An O atom (neighbours Ga at 1.86 Å (which has 5 O), In at 2.08 Å (5 O), In at 2.08 Å (5 O)) in amorphous In-Ga-Zn-O (In:Ga:Zn = 1:2:1) (quenched sample no. 2, free of defects) was studied in LAK ΔSCF on r²SCAN geometries (remark: not checked against measurements; a learned potential made the glass), where its O 1s chemical shift in binding energy, referenced to the average of all O sites in the defect-free film equals -0.40 eV.

An O atom (bonded to C) of intact adsorbed CO on bare TiN(100) (coverage 0.86 per nm²) was studied in RPBE ΔSCF on r²SCAN+rVV10 geometries (remark: not checked against measurements), where its chemical shift of the oxygen 1s binding energy relative to oxygen bonded to carbon in CO vapour, corrected by adding the work function of the adsorbate-free surface equals -6.94 eV.

Within PBEsol ΔSCF on HSE06 geometries, an O atom (bonded to 3 Hf at 2.02 to 2.08 Å; 1.3 Å into the amorphous HfO2 from the interface) in a stack of a-HfO2 on a-SiO2 (remark: atoms' shifts narrowly missed their lab check; one small model of the interface) is found to have an E_B − ⟨E_B⟩ for O 1s (average taken inside the amorphous HfO2) of 0.02 eV, an O 1s XPS shift (initial-state part, referenced to the average peak position inside the amorphous HfO2 film) of -0.16 eV and a final-state term of ΔE_B(O 1s) relative to the mean line inside the a-HfO2 of 0.18 eV.

An O atom (of a hydroxyl; neighbours Zn at 1.94 Å (which has 4 O), Zn at 2.12 Å (4 O), In at 2.32 Å (5 O); H at 0.995 Å; 0.99 Å from the defect) at interstitial H (charge -1; as a hydroxyl; nearest metals Zn at 2.3 Å, Zn at 2.4 Å, Ga at 3.0 Å, In at 3.0 Å and Zn at 3.0 Å) in low-density amorphous InGaZnO4 (5.53 g/cm³) was studied in r²SCAN ΔSCF (remark: a learned potential made the glass; metals trap two of the electrons, and in HSE06 such forms are almost never as stable as charge +1; includes a lasting rearrangement of the glass; without the cell's charged background, about 0.2 eV higher per unit of positive charge), where its O 1s chemical shift in binding energy, referenced to the average of all O sites in the defect-free film equals 0.58 eV.

Within HSE06 ΔSCF on r²SCAN+rVV10 geometries, an O atom (bonded to Mo, and to Hf of the surface) of intact adsorbed MoO2Cl2 on HfO2(-111) (monoclinic, fluorinated, F coverage 18.3 nm⁻²) (adsorption density 0.76 nm⁻²) (remark: not checked against measurements; the surface is metastable, as it has a lower form; a bond of the surface opens) is found to have an O 1s binding energy shift relative to O bonded to Mo in gas-phase MoO2Cl2 of -0.21 eV.

Within HSE06 ΔSCF on HSE06+D3(BJ) geometries, an O atom (bonded to 1 H at 0.96 Å and 2 Al at 1.80 to 1.86 Å; 1.7 Å into the amorphous Al2O3 from the interface) in a stack of amorphous Al2O3 film on a monolayer of MoS2 (remark: atoms' shifts narrowly missed their lab check; one small model of the interface) is found to have an E_B − ⟨E_B⟩ for O 1s (average taken inside the amorphous Al2O3) of 1.87 eV.

Within HSE06 ΔSCF on r²SCAN geometries, Zr on Si's site next to a vacancy of Si in α-quartz SiO2 [P3221] (charge 0, atom: O with 1 Si at 1.60 Å and 1 Zr at 2.07 Å, 1.7 Å from the defect) (remark: such values missed their lab check) is found to have an O 1s BE shift vs. pristine crystal of -1.94 eV.

A nearest-neighbor In_Zn–Cu_Zn pair in zincite (zinc oxide) (charge 0, atom: O with 3 Zn at 1.99 to 2.03 Å and 1 In at 2.07 Å, 2.1 Å from the defect) was studied in r²SCAN ΔSCF (remark: such values missed their lab check), where its O 1s BE shift vs. pristine crystal equals 0.29 eV, its O 1s initial-state CLS vs. defect-free bulk equals 0.40 eV and its final-state relaxation contribution to the O 1s BE shift from the perfect-lattice value equals -0.11 eV.

An O atom (of a hydroxyl; neighbours Ga at 2.01 Å (which has 4 O), Zn at 2.07 Å (4 O), In at 2.27 Å (5 O); H at 1.013 Å; 1.01 Å from the defect) at interstitial H (charge +1; as a hydroxyl; nearest metals Ga at 2.4 Å, In at 2.6 Å, In at 2.6 Å, Zn at 2.7 Å and Zn at 2.9 Å) in amorphous In-Ga-Zn oxide (In:Ga:Zn = 1:3:6) was studied in HSE06 ΔSCF on r²SCAN geometries (remark: a learned potential made the glass; without the cell's charged background, about 0.2 eV higher per unit of positive charge), where its O 1s chemical shift in binding energy, referenced to the average of all O sites in the defect-free film equals 1.55 eV.

An O atom (bonded to H and C, and to Ti of the surface) of intact adsorbed MeOH on bare C54-TiSi2(001) (coverage 0.64 per nm²) was studied in PBEsol ΔSCF on r²SCAN+rVV10 geometries (remark: not checked against measurements; the thin slab distorts; the surface is metastable, as it has a lower form), where its core-level O 1s binding-energy shift (relative to O bonded to H and C in gaseous MeOH, after adding the adsorbate-free surface's work function) equals -1.08 eV.

Within LAK ΔSCF on r²SCAN geometries, an O atom (neighbours Zn at 1.92 Å (which has 4 O), Zn at 2.01 Å (3 O), Zn at 2.07 Å (4 O), Zn at 2.13 Å (4 O); 2.49 Å from the defect) at an O vacancy (charge 0; the missing O was bonded to 1 In and 3 Zn; nearest metals In at 1.6 Å, Zn at 1.8 Å, Zn at 2.3 Å, Zn at 2.4 Å and Ga at 3.6 Å) in amorphous In-Ga-Zn-O (In:Ga:Zn = 1:1:2) (remark: not checked against measurements; a learned potential made the glass) is found to have an O 1s chemical shift in binding energy, referenced to the average of all O sites in the defect-free film of 0.47 eV.

An O atom (bonded to 3 Al at 1.83 to 1.90 Å; 2.6 Å from the defect's centre; 4.1 Å into the amorphous Al2O3 from the interface) at an O vacancy (charge 0; 5.8 Å into the amorphous Al2O3 from the interface) in a stack of overlayer of Al2O3 on (001)-oriented In0.5Ga0.5As terminated by cations was studied in PBEsol ΔSCF on HSE06 geometries (remark: atoms' shifts narrowly missed their lab check; one small model of the interface; the alloy is an ordered stand-in), where its O 1s XPS peak shift toward higher binding energy from the average position inside the amorphous Al2O3 before the defect is introduced equals -0.27 eV, its initial-state contribution to the O 1s core-level shift relative to the mean line position inside defect-free amorphous Al2O3 equals 0.19 eV and its ΔBE(O 1s), final-state component, w.r.t. avg. BE inside defect-free a-Al2O3 equals -0.46 eV.